First-principles data

RhClBr2 (C2/m) was studied in MACE-MPA-0+D3(BJ) (machine-learned potential), where its volume equals 25.1 Å³/atom.